DFT results

MgCdHg2SeTe3 [Cm] was studied in PBEsol, where its transverse acoustic velocity v_T in polycrystalline form equals 1.407 km s⁻¹ and its θ_D from elastic constants equals 147.6 K.
Ca4SiGeO8 [F222] was studied in PBEsol, where its transverse acoustic velocity v_T in polycrystalline form equals 3.581 km s⁻¹ and its θ_D from elastic constants equals 502.0 K.